First-principles data

Task: estimate the r2SCAN+rVV10 result for one B atom on free-standing monolayer 1H-WSe$_2$ with a double Se vacancy spanning both faces at minimum separation (remark: r2SCAN+rVV10 missed the one such barrier measured; bonds of the sheet break open).
Answer: energy of the membrane-crossing transition state relative to the separated atom and sheet -5.28 eV and ΔE$_{TS}$ (permeation, pristine-sheet adatom reference) -3.23 eV

Task: estimate the r2SCAN+rVV10 result for one Mn atom on a free-standing InSe monolayer missing one Se atom from its upper face (remark: this method missed its lab check).
Answer: penetration transition-state energy vs. free atom -1.40 eV, energy at the through-sheet saddle point with respect to bulk manganese 2.05 eV and E$_{TS}$ for penetration vs. adatom on the pristine sheet -0.68 eV

Task: estimate the rev-vdW-DF2 on r2SCAN+rVV10 geometries result for one Si atom on free-standing pristine monolayer h-BN (remark: r2SCAN+rVV10 missed the one such barrier measured; bonds of the sheet break open; partly strain, at r2SCAN+rVV10's lattice constant).
Answer: energy of the membrane-crossing transition state relative to the separated atom and sheet 4.35 eV

Task: estimate the HSE06+rVV10 on r2SCAN+rVV10 geometries result for single V atom on unsupported 1H-phase WSe$_2$ monolayer with one substitutional O at an upper-face Se site (remark: the same calculation in r2SCAN+rVV10 missed its lab check; the path crosses beside the opening).
Answer: penetration transition-state energy vs. free atom 0.40 eV and E$_{TS}$ for penetration vs. adatom on the pristine sheet 1.62 eV

Q: What does r2SCAN+rVV10 give for the system of one C atom and an unsupported 1H-WSe$_2$ monolayer with one vacant Se site in its upper face (remark: r2SCAN+rVV10 missed the one such barrier measured; bonds of the sheet break open)?
A: The energy of the membrane-crossing transition state relative to the separated atom and sheet is -2.39 eV.

Task: estimate the HSE06+rVV10 on r2SCAN+rVV10 geometries result for lone V adatom on a suspended 1T-PtSe$_2$ sheet, one layer thick, with a single Pt vacancy (remark: the same calculation in r2SCAN+rVV10 missed its lab check; the top is a crossing of two electronic states).
Answer: penetration transition-state energy vs. free atom -2.79 eV and E$_{TS}$ for penetration vs. adatom on the pristine sheet -0.09 eV

Task: estimate the rev-vdW-DF2 on r2SCAN+rVV10 geometries result for one Nb adatom on unsupported monolayer 1H-MoS$_2$ with both S sites of one vertical column occupied by O (remark: the same calculation in r2SCAN+rVV10 missed its lab check).
Answer: penetration transition-state energy vs. free atom -1.74 eV and E$_{TS}$ for penetration vs. adatom on the pristine sheet 1.23 eV

Task: estimate the HSE06-D3(BJ) on r2SCAN+rVV10 geometries result for one C atom + pristine 1L-WS$_2$ (1H phase, no substrate) (remark: r2SCAN+rVV10 missed the one such barrier measured; the top is a crossing of two spin states, not a saddle; partly strain, at r2SCAN+rVV10's lattice constant).
Answer: energy of the membrane-crossing transition state relative to the separated atom and sheet -0.70 eV

Task: estimate the HSE06+rVV10 on r2SCAN+rVV10 geometries result for one Hf atom on free-standing nanoporous graphene with a F-terminated one-ring pore (6 C atoms removed, 6 rim atoms each bonded to one F) (remark: the same calculation in r2SCAN+rVV10 missed its lab check).
Answer: penetration transition-state energy vs. free atom -1.45 eV and E$_{TS}$ for penetration vs. adatom on the pristine sheet 0.17 eV

Q: What does rev-vdW-DF2 on r2SCAN+rVV10 geometries give for one S atom on free-standing graphene with a 21.8° tilt boundary of pentagons and heptagons (remark: r2SCAN+rVV10 missed the one such barrier measured; bonds of the sheet break open; partly strain, at r2SCAN+rVV10's lattice constant)?
A: The energy of the membrane-crossing transition state relative to the separated atom and sheet is 3.68 eV and the ΔE$_{TS}$ (permeation, pristine-sheet adatom reference) is 4.52 eV.

Q: What does HSE06+rVV10 on r2SCAN+rVV10 geometries give for one In atom on free-standing pristine monolayer InSe (remark: the same calculation in r2SCAN+rVV10 missed its lab check; may not be converged)?
A: The penetration transition-state energy vs. free atom is 0.45 eV.

Q: What does rev-vdW-DF2 on r2SCAN+rVV10 geometries give for one zirconium atom on an unsupported 1T-PtSe$_2$ monolayer with two selenium vacancies, one on each side, at the closest possible distance (remark: the same calculation in r2SCAN+rVV10 missed its lab check; may not be converged)?
A: The penetration transition-state energy vs. free atom is -6.93 eV and the E$_{TS}$ for penetration vs. adatom on the pristine sheet is -2.87 eV.

Task: estimate the rev-vdW-DF2 on r2SCAN+rVV10 geometries result for one yttrium atom on an unsupported 1T-PtS$_2$ monolayer with two sulfur vacancies, one on each side, at the closest possible distance (remark: the same calculation in r2SCAN+rVV10 missed its lab check; the empty opening is metastable).
Answer: penetration transition-state energy vs. free atom -5.60 eV and E$_{TS}$ for penetration vs. adatom on the pristine sheet -1.09 eV

Q: What does HSE06-D3(BJ) on r2SCAN+rVV10 geometries give for one S atom on free-standing monolayer h-BN with a tetravacancy centred on a missing N (the N and its three neighbours) whose 6 edge atoms are O (remark: r2SCAN+rVV10 missed the one such barrier measured; a lower path may be missing; partly strain, at r2SCAN+rVV10's lattice constant)?
A: The energy of the membrane-crossing transition state relative to the separated atom and sheet is 0.78 eV and the ΔE$_{TS}$ (permeation, pristine-sheet adatom reference) is 1.56 eV.

Q: What does HSE06-D3(BJ) on r2SCAN+rVV10 geometries give for one Br atom on free-standing monolayer 1H-WS$_2$ with a double S vacancy spanning both faces at minimum separation (remark: r2SCAN+rVV10 missed the one such barrier measured; bonds of the sheet break open; new bonds form within the sheet; an electronic state is unsure; partly strain, at r2SCAN+rVV10's lattice constant)?
A: The energy of the membrane-crossing transition state relative to the separated atom and sheet is 1.28 eV, the E$_{TS}$ for penetration relative to ½ Br$_2$ is 2.44 eV and the ΔE$_{TS}$ (permeation, pristine-sheet adatom reference) is 1.99 eV.

Task: estimate the RPBE on r2SCAN+rVV10 geometries result for one Ti atom on free-standing pristine monolayer 1H-WSe2, at 4% biaxial tension (remark: the same calculation in r2SCAN+rVV10 missed its lab check; may not be converged).
Answer: penetration transition-state energy vs. free atom -1.26 eV

Task: estimate the RPBE-D3(0) on r2SCAN+rVV10 geometries result for the system of one C atom and an unsupported 1H-MoS$_2$ monolayer with one vacant S site in its upper face (remark: r2SCAN+rVV10 missed the one such barrier measured; bonds of the sheet break open; new bonds form within the sheet; partly strain, at r2SCAN+rVV10's lattice constant).
Answer: energy of the membrane-crossing transition state relative to the separated atom and sheet -2.26 eV

Task: estimate the r2SCAN+rVV10 result for one H atom on a free-standing graphene sheet with a double-vacancy defect (remark: not checked against measurements; roughly relaxed, and needn't be a minimum or a saddle).
Answer: energy relative to the free atom held at the neck of the widest channel 0.08 eV

Q: What does rev-vdW-DF2 on r2SCAN+rVV10 geometries give for one Co atom on suspended single-layer 1H-MoSe$_2$ with two adjacent Se2 double vacancies, each an empty column (remark: the same calculation in r2SCAN+rVV10 missed its lab check; the path didn't fully converge)?
A: The penetration transition-state energy vs. free atom is -3.47 eV and the E$_{TS}$ for penetration vs. adatom on the pristine sheet is -1.14 eV.

Q: What does rev-vdW-DF2 on r2SCAN+rVV10 geometries give for Ca single atom on free-standing 1L 1T-PtSe$_2$ with one V_Pt (remark: the same calculation in r2SCAN+rVV10 missed its lab check; the atom pulls one of the sheet's from its place)?
A: The penetration transition-state energy vs. free atom is -3.14 eV and the E$_{TS}$ for penetration vs. adatom on the pristine sheet is -0.71 eV.

Q: What does HSE06+rVV10 on r2SCAN+rVV10 geometries give for one Fe atom on suspended single-layer 1H-MoSe$_2$ with a vacancy cluster of one Mo plus its six nearest-neighbour Se atoms (remark: the same calculation in r2SCAN+rVV10 missed its lab check; the empty opening is metastable)?
A: The penetration transition-state energy vs. free atom is -4.04 eV and the E$_{TS}$ for penetration vs. adatom on the pristine sheet is -3.31 eV.